| Formula | Symmetry | System | Functional | Remark | Result |
|---|---|---|---|---|---|
| Al/Zr-terminated L12 Zr3Al(100) with a flat, clean surface | - | primitive surface cell | LAK + Boltzmann transport | the same calculation in r2SCAN missed its lab check on pure metals | diffuse scattering fraction 1 - p (0 for specular scattering) 0.188; surface-scattering contribution to the resistivity–thickness product per surface, thick-film limit 5.28 μΩ cm nm; diffuse fraction (1 − p) for the unrelaxed atomic positions, 0 for mirror-like reflection 0.180; resistivity increase due to surface scattering times film thickness, per surface, for thick films with specularity set to zero 28.05 μΩ cm nm |
| amorphous TiO2 with 4.1 OH/nm² | - | reaction BuPO3H2 → O2P(OH)Bu* + H* (by O-H scission; BuPO3H2 = butylphosphonic acid), 1.46 nm² cell, gas at 10 Pa | transition-state theory on optB88-vdW//r²SCAN+rVV10 | r2SCAN+rVV10 missed its lab check on sticking probabilities; one patch of a glass that a learned potential made; the product can fall back, so it assumes a further step that takes 1 s | log10 of the net rate per site in s⁻¹ at 150 °C, ignoring competing reactions 1.2; log10 of the net rate per site in s⁻¹ at 250 °C, ignoring competing reactions 1.1; log10 of the net rate per site in s⁻¹ at 350 °C, ignoring competing reactions 0.8; log10 of the net rate per site in s⁻¹ at 450 °C, ignoring competing reactions -1.0 |
| 4H-silicon carbide | - | iron at the silicon position, 4H polytype, charge -1, spin 5/2, on the hexagonal site of Si, about C3v symmetry, nucleus: Fe with 4 C at 2.00 to 2.01 Å, part of the defect and with the most spin | HSE06 | - | site spin magnetisation (Voronoi-cell integration) 3.961 electrons; Ns↑ − Ns↓ in the atom's PAW sphere 0.023 electrons; p-projected spin magnetization within the atom's PAW sphere 0.137 electrons; integrated d spin density inside the atomic PAW sphere 3.657 electrons |
| α-quartz SiO2(0001) with a geminal silanol density of 9.7 nm⁻² | - | C atom (bonded to 3 H and Ga; one of 3 alike) of intact adsorbed GaMe3, coverage 0.70 per nm² | PBEsol ΔSCF on r²SCAN+rVV10 geometries | not checked against measurements | C 1s CLS (ref.: C bonded to 3 H and Ga in GaMe3 gas) -0.91 eV |
| wurtzite-phase GaN (0001) layer between two grounded Ti-terminated TiN (111) contacts | - | 8 cation planes thick, rock-salt TiN strained to fit the film, abrupt single-domain model | RPBE on r²SCAN+rVV10 geometries | not checked against measurements; the electrode is strained by up to 6.6%; carriers spilled into the film in r2SCAN+rVV10, so barriers and fields reflect a pinned band edge, not the interface | normal component of the electric field within the film (negative if directed against the polarisation) 3.7 MV/cm |
| amorphous InGaZnO4 of low density (5.24 g/cm³) | - | O atom (bonded to 1 In, 1 Ga and 1 Zn; 3.24 Å from the defect) at an O vacancy (charge 0; the missing O was bonded to 1 In, 1 Ga and 1 Zn; nearest metals Ga at 1.4 Å, Zn at 1.8 Å, In at 2.2 Å, Zn at 3.0 Å and In at 3.5 Å) | HSE06 on r²SCAN geometries | such values missed their lab check; a learned potential made the glass | ¹⁷O quadrupole coupling constant (C_Q) 5.33 MHz |
| (121) twin boundary in the monoclinic phase of HfO2 | - | - | HSE06 | not checked against measurements | interfacial work of separation 1.88 J/m² |
| WO3 (tungsten(VI) oxide) | P2_1/c | interstitial lithium atom | HSE06 | a lower state may be missing; this method missed its lab check | most positive thermodynamically stable charge state 1 e; lowest stable defect charge state 0.00 e |
| Si (silicon) | Fd-3m | ordered alloy with tin at a site fraction x = 1/8 on the silicon sublattice, neutral Si7Sn cell of symmetry P-43m, in shear on (111) along [11-2], other stresses relaxed | r2SCAN | - | volumetric strain at a shear strain of 21% -1.6 %; volumetric strain at a shear strain of 24.5% -2.2 %; volumetric strain at a shear strain of 28% -2.9 %; volumetric strain at a shear strain of 31.5% -3.7 %; volumetric strain at a shear strain of 35% -4.7 % |
| La2B3Cl | P-6m2 | r2SCAN structure | r2SCAN | - | Sharvin conductance per unit area through the (0001) plane 0.196 ×10¹⁵ S/m²; Sharvin conductance per unit area through the (10-10) plane 0.165 ×10¹⁵ S/m²; Sharvin conductance per unit area through the (11-20) plane 0.165 ×10¹⁵ S/m²; Sharvin conductance per unit area through the (10-11) plane 0.187 ×10¹⁵ S/m² |
| α-aluminum oxide | - | phosphorus at the aluminum position, charge -3, spin 1/2, about C1 symmetry, nucleus: Al with 6 O at 1.83 to 1.98 Å, 4.49 Å from the atom with the most spin | PBEsol on HSE06 geometries | this charge is never the stable one; the isotropic part lacks core polarization | ²⁷Al Fermi contact coupling A_iso 25.9 MHz; ²⁷Al anisotropic hyperfine constant b (A∥ = a + 2b) 1.30 MHz |
| (111)-oriented CoSi2 with a bare surface ending in the atomic planes Si, Co, Si | - | intact adsorbed SiH2, coverage 0.91 per nm² | r²SCAN on r²SCAN+rVV10 geometries | - | Φ_(surface+adsorbate) 5.10 eV |
| polar orthorhombic (Pca21) Hf0.5Zr0.5O2 with Cd on 6.25% of the cation sites and compensating vacancies on 3.12% of the O sites | - | stress-free, one quasi-random Hf15Zr15Cd2O62 cell | PBEsol | - | tr(ε^S)/3 (static, relative) 23.8; static dielectric constant along the long a axis at fixed strain 21.3; b-axis static k value at fixed strain 24.9; εc at fixed strain (static, polar axis) 25.1 |
| the reaction Mo(NH)Br4* → Mo(NH)Br3* + Br* on Mo/N-terminated β-Mo2N(001) | - | - | harmonic transition-state theory on r²SCAN+rVV10//rev-vdW-DF2 | the same calculation in rev-vdW-DF2 missed its lab check on barriers; the program warned about an electronic state | 300 °C reverse rate constant per site at unit coverages, log10(k/s⁻¹) 1.1 |
| Zn on the Sc sublattice at the Σ5 (210)[001] symmetric tilt GB of Cu3Au-type Al3Sc | - | one solute atom per 1.12 nm² | PBEsol | not checked against measurements; the solute relaxes over 1 Å off that site | ΔE_seg for the lowest-energy segregation site, bulk Al3Sc substitutional reference (negative = attractive) -0.85 eV |
| 0°-aligned MoS2 bilayer undergoing interlayer slip from AbA-BcB to AbA-CaC stacking | - | at -1% biaxial strain, sites lettered from the bottom, anions in capitals | r²SCAN+rVV10 | this method missed its lab check | Frenkel–Kontorova width of a shear-type domain wall 4.29 nm |
| bare (-111)-oriented monoclinic ZrO2 surface | - | etch step F2(g) → F (on 1 O and 1 Zr) + F (on 1 Zr) (F2 breaking its F-F bond), 1.33 nm² cell | r²SCAN+rVV10 | - | E_HOMO (slab, before reaction, vs. vacuum) -6.88 eV; position of the slab's lowest empty level prior to reaction, with the vacuum level set to zero -2.72 eV; μ⊥(products adsorbed) − μ⊥(initial surface) per cell, positive toward the vacuum -0.34 e Å |
| gaseous HfF2(NH2) | - | name: amidodifluorohafnium | CCSD(T)//ωB97X-D3(BJ) | not checked against measurements | vertical IP 7.38 eV; IE_ad 7.19 eV; VEA 0.87 eV; adiabatic electron affinity 0.93 eV; VDE (anion) 1.17 eV |
| CoCp(CO)2 adsorbed on bare Mo(110) | - | coverage 0.89 per nm², intact | vdW-DF2 | the same calculation in r2SCAN+rVV10 missed its lab check | binding energy to the surface (negative if bound) -2.15 eV |
| MoS2/WS2/WS2 trilayer with AbA BaB AbA stacking (bottom to top) | - | sites lettered from the bottom, anions in capitals, strained to a common lattice | r²SCAN+rVV10 | not checked against measurements | lattice constant 3.173 angstrom; in-plane biaxial strain of the MoS2 layer 0.05 %; in-plane biaxial strain of the WS2 layer -0.02 %; interlayer binding energy Eb per interface 22.33 meV/Å²; potential step (top vacuum minus bottom vacuum) 31.5 mV; vertical electric polarisation P_2D (upwards taken as positive) 0.279 pC/m |
| aqueous half-reaction [SnF2(OH)2(H2O)2] + 2 H⁺ + 2 e⁻ ⇌ [SnF2(H2O)] + 3 H2O | - | - | ωB97M-V/C-PCM//B3LYP-D4 with no outer waters | the same calculation in ωB97M-V/SMD missed its lab check | standard electrode potential relative to the standard hydrogen electrode (SHE) 0.36 V |
| Al(CH3CH(CH2)CH3)F2 fragment on the aluminum/Ir-terminated IrAl(110) surface | - | - | rev-vdW-DF2 | this method missed its lab check | ΔE_ads (negative for stable adsorption) -2.21 eV; ΔEf [Al(s), CH4(g), HF(g), H2(g) reference] -2.33 eV |
| O₂Si-back-bonded Si dangling bond near the SiO2/Si(110) interface | - | 1.4 Å into the amorphous SiO2 from interface 1, total charge 0, reaction: Si• + NH3 → Si-NH2 + H | r²SCAN+rVV10 | one path at one site in one model; the released atom ends up bonded, not free; an end point may not be fully relaxed; not checked against measurements | energy of the initial state with respect to the neutral dangling bond plus free NH3 -0.03 eV |
| H2O on the clean diamond(100)-(2×1) surface with symmetric dimers | - | coverage 0.99 per nm², intact | ωB97M-V//r²SCAN+rVV10 | the same calculation in r2SCAN+rVV10 missed its lab check; at best metastable, as a reacted form is lower in r2SCAN+rVV10 | binding energy to the surface (negative if bound) -0.30 eV |